Calculated properties

Within PBE0-D3(BJ)//ωB97X-D3(BJ), the gas-phase ligand exchange AlH2(C2H5) + SiH4 → AlH3 + SiH3CH2CH3 (remark: not checked against measurements) is found to have a singlet TS enthalpy relative to isolated reactants (T = 298 K) of 69.5 kJ/mol.
Within r²SCAN-D4//ωB97X-D3(BJ), the gas-phase reaction HfI4 + Si(OH)(CH3)(OSiH3)2 → Hf(OSi(CH3)(OSiH3)2)I3 + HI (second reactant: a molecular model of a silanol beside a methyl; surface modeled: a low-k organosilicate) (remark: not checked against measurements; another of the model's groups binds in the highest saddle, which may lie too low) is found to have a singlet TS enthalpy relative to isolated reactants (T = 298 K) of -15.9 kJ/mol.
the gas-phase reaction SiCl(CH₃)₃ + HBr → SiBr(CH₃)₃ + HCl was studied in PBE0-D3(BJ)//ωB97X-D3(BJ) (remark: the same calculation in ωB97M-V missed its lab check on activation energies), where its singlet TS enthalpy relative to isolated reactants (T = 298 K) equals 129.7 kJ/mol.
the ligand-exchange pathway from WBr₅ + SiCl₄ to WBr₄Cl + SiBrCl₃ in the gas phase was studied in r²SCAN-D4//ωB97X-D3(BJ) (remark: not checked against measurements; strong spin-orbit coupling is left out), where its enthalpy of activation at 298 K (doublet pathway, from separated reactants) equals 87.4 kJ/mol.
the gas-phase protolysis Mo((CH3)3CN)2Cl2 + CH3OH → Mo((CH3)3CN)2(CH3O)Cl + HCl was studied in r²SCAN-D4//ωB97X-D3(BJ) (remark: the same calculation in ωB97M-V missed its lab check on activation energies; the saddle lies below the separated products), where its singlet TS enthalpy relative to isolated reactants (T = 298 K) equals 18.7 kJ/mol.
Within ωB97M-V//ωB97X-D3(BJ), the ligand-exchange pathway from SnCl₄ + SiF₄ to SnCl₃F + SiClF₃ in the gas phase (remark: not checked against measurements) is found to have a singlet TS enthalpy relative to isolated reactants (T = 298 K) of 120.0 kJ/mol.
Within CCSD(T)//ωB97X-D3(BJ), the gas-phase reaction SnH(CH₃)₃ + H₂ → SnH₂(CH₃)₂ + CH₄ (remark: the same calculation in ωB97M-V missed its lab check on activation energies; its basis overbinds saddles with such heavy atoms, so the barrier is probably too low) is found to have a singlet TS enthalpy relative to isolated reactants (T = 298 K) of 277.7 kJ/mol.
the gas-phase ligand exchange via proton transfer In(CH₃)₃ + CH₃C(O)OH → In(CH₃C(O)O)(CH₃)₂ + CH₄ was studied in PBE0-D3(BJ)//ωB97X-D3(BJ) (remark: the same calculation in ωB97M-V missed its lab check on activation energies), where its singlet TS enthalpy relative to isolated reactants (T = 298 K) equals -35.7 kJ/mol.
Within ωB97M-V//ωB97X-D3(BJ), the gas-phase protolysis Rh(EtCp)(chd) + CH3OH → Rh(CH3O)(chd) + EtCpH (EtCpH: 1-ethylcyclopentadiene, chd: 1,3-cyclohexadiene) (remark: this method missed its lab check on activation energies; the saddle lies below the separated products) is found to have a singlet TS enthalpy relative to isolated reactants (T = 298 K) of 131.5 kJ/mol.
Within PW6B95-D3(BJ)//ωB97X-D3(BJ), the gas-phase ligand exchange Mo((CH3)3CN)2(N(CH3)2)2 + SiH(CH3)3 → MoH((CH3)3CN)2(N(CH3)2) + Si(CH3)3(N(CH3)2) (remark: not checked against measurements) is found to have a singlet TS enthalpy relative to isolated reactants (T = 298 K) of 52.8 kJ/mol.
the gas-phase reaction Ga(C₂H₅)₂Cl + HCl → Ga(C₂H₅)Cl₂ + C₂H₆ was studied in r²SCAN-D4//ωB97X-D3(BJ) (remark: the same calculation in ωB97M-V missed its lab check on activation energies), where its singlet TS enthalpy relative to isolated reactants (T = 298 K) equals 11.7 kJ/mol.
Within r²SCAN-D4//ωB97X-D3(BJ), the gas-phase abstraction pathway from GaF₃ + SiCl₃ to GaF₂ + SiCl₃F (remark: the same calculation in ωB97M-V missed its lab check on activation energies) is found to have an enthalpy of activation at 298 K (doublet pathway, from separated reactants) of -38.0 kJ/mol.
Within PBE0-D3(BJ)//ωB97X-D3(BJ), the gas-phase protolysis Ti(CH3O)F3 + CH3OH → Ti(CH3O)2F2 + HF (remark: the same calculation in ωB97M-V missed its lab check on activation energies; the saddle lies below the separated products) is found to have a singlet TS enthalpy relative to isolated reactants (T = 298 K) of 16.7 kJ/mol.
the gas-phase addition reaction of MoOCl₄ with HF giving Mo(OH)Cl₄F was studied in ωB97M-V//ωB97X-D3(BJ) (remark: not checked against measurements), where its singlet TS enthalpy relative to isolated reactants (T = 298 K) equals 110.8 kJ/mol.
Within r²SCAN-D4//ωB97X-D3(BJ), the insertion reaction SiBr₄ + SiHCl → SiHBrClSiBr₃ in the gas phase (remark: the same calculation in ωB97M-V missed its lab check on activation energies) is found to have a singlet TS enthalpy relative to isolated reactants (T = 298 K) of -12.9 kJ/mol.
the gas-phase silylation Cu(hfac)(cod) + SiH4 → Cu(SiH3)(cod) + Hhfac (Hhfac: hexafluoroacetylacetone (enol), cod: 1,5-cyclooctadiene, hfac: hexafluoroacetylacetonate) was studied in ωB97M-V//ωB97X-D3(BJ) (remark: not checked against measurements; the saddle lies below the separated products), where its singlet TS enthalpy relative to isolated reactants (T = 298 K) equals 122.0 kJ/mol.